Simulation summary

We ran HSE06 on r2SCAN geometries on an H atom (neighbours Zn at 1.72 Å (which has 3 O), In at 1.93 Å (4 O); nearest O at 2.87 and 2.87 Å) at an O vacancy holding two H (charge 0; as two H on metals; the missing O was bonded to 2 In and 2 Zn; nearest metals Zn at 2.1 Å, In at 2.2 Å, Zn at 2.6 Å, In at 3.2 Å and Ga at 3.4 Å) in InGaZnO4 (amorphous, low density, 5.24 g/cm³) (remark: such values missed their lab check, which had only other elements; a learned potential made the glass; includes a lasting rearrangement of the glass) and found that its nuclear quadrupole coupling constant C_Q of ²H is 0.061 MHz and its asymmetry ηQ of the quadrupole coupling tensor is 0.20.